Computed values

- amorphous-phase InGaZnO4, Zn atom (neighbours O at 1.91, 1.93, 1.97 and 2.09 Å; nearest metal Ga at 3.06 Å; 4.44 Å from the defect) at an O vacancy holding one H (charge 0; as H on metal; the missing O was bonded to 2 Ga and 1 Zn; nearest metals Ga at 1.9 Å, Zn at 2.5 Å, Ga at 2.9 Å, Ga at 3.0 Å and In at 3.6 Å): HSE06 on r²SCAN geometries (remark: not checked against measurements; a learned potential made the glass; the isotropic part lacks core polarization; this form is never the stable one in HSE06) ⁶⁷Zn isotropic hf coupling 10.0 MHz, ⁶⁷Zn hyperfine coupling Axx (smallest-magnitude principal value) 9.4 MHz, principal ⁶⁷Zn hyperfine coupling constant of intermediate magnitude 9.5 MHz, ⁶⁷Zn hyperfine coupling Azz (largest-magnitude principal value) 11.0 MHz
- Ga-Zn-O in the amorphous phase (Ga:Zn at. ratio 1:5), Zn atom (neighbours O at 1.96, 1.99, 2.13 and 2.22 Å; H at 1.86 Å; nearest metal Zn at 2.77 Å; 1.86 Å from the defect) at an O vacancy holding one H (charge 0; as H on metal; the missing O was bonded to 4 Zn; nearest metals Zn at 1.9 Å, Zn at 1.9 Å, Zn at 1.9 Å, Zn at 2.7 Å and Zn at 2.9 Å): HSE06 on r²SCAN geometries (remark: not checked against measurements; a learned potential made the glass; it may ionize in a larger cell; the isotropic part lacks core polarization; this form is never the stable one in HSE06) ⁶⁷Zn isotropic hf coupling 36.0 MHz, ⁶⁷Zn hyperfine coupling Axx (smallest-magnitude principal value) 33.9 MHz, principal ⁶⁷Zn hyperfine coupling constant of intermediate magnitude 34.6 MHz, ⁶⁷Zn hyperfine coupling Azz (largest-magnitude principal value) 39.5 MHz
- a-InGaZnO (In:Ga:Zn = 1:3:6), Zn atom (neighbours O at 1.88, 1.88 and 1.90 Å; nearest metal Zn at 2.80 Å; 1.69 Å from the defect) at an O vacancy holding one H (charge 0; as H on metal; the missing O was bonded to 1 Ga and 3 Zn; nearest metals Zn at 1.6 Å, Zn at 1.7 Å, Zn at 1.8 Å, Zn at 3.5 Å and Zn at 3.5 Å): DFT (r2SCAN) (remark: not checked against measurements; a learned potential made the glass; the isotropic part lacks core polarization; this form is never the stable one in HSE06) ⁶⁷Zn isotropic hf coupling -12.4 MHz, ⁶⁷Zn hyperfine coupling Axx (smallest-magnitude principal value) -5.9 MHz, principal ⁶⁷Zn hyperfine coupling constant of intermediate magnitude -14.3 MHz, ⁶⁷Zn hyperfine coupling Azz (largest-magnitude principal value) -17.1 MHz
- Ga-Zn-O in the amorphous phase (Ga:Zn at. ratio 1:2), Zn atom (neighbours O at 1.94, 1.95, 1.96 and 1.97 Å; nearest metal Ga at 2.95 Å; 5.21 Å from the defect) at an O vacancy holding one H (charge 0; as H on metal; the missing O was bonded to 1 Ga and 3 Zn; nearest metals Ga at 2.0 Å, Zn at 2.0 Å, Zn at 2.3 Å, Zn at 2.6 Å and Ga at 3.5 Å): HSE06 on r²SCAN geometries (remark: not checked against measurements; a learned potential made the glass; the isotropic part lacks core polarization; this form is never the stable one in HSE06) ⁶⁷Zn isotropic hf coupling 19.1 MHz, ⁶⁷Zn hyperfine coupling Axx (smallest-magnitude principal value) 18.1 MHz, principal ⁶⁷Zn hyperfine coupling constant of intermediate magnitude 18.2 MHz, ⁶⁷Zn hyperfine coupling Azz (largest-magnitude principal value) 21.1 MHz
- Ga-Zn-O in the amorphous phase (Ga:Zn at. ratio 1:1), Zn atom (neighbours O at 1.92, 1.93 and 2.00 Å; H at 1.67 Å; nearest metal Zn at 2.69 Å; 1.67 Å from the defect) at interstitial H (charge 0; as H on metal; nearest metals Zn at 1.7 Å, Zn at 1.9 Å, Ga at 3.1 Å, Zn at 3.4 Å and Ga at 3.6 Å): DFT (r2SCAN) (remark: a learned potential made the glass; the structure isn't a minimum in HSE06; the isotropic part lacks core polarization; this form is never the stable one in HSE06) ⁶⁷Zn isotropic hf coupling 31.3 MHz, ⁶⁷Zn hyperfine coupling Axx (smallest-magnitude principal value) 15.8 MHz, principal ⁶⁷Zn hyperfine coupling constant of intermediate magnitude 25.3 MHz, ⁶⁷Zn hyperfine coupling Azz (largest-magnitude principal value) 52.8 MHz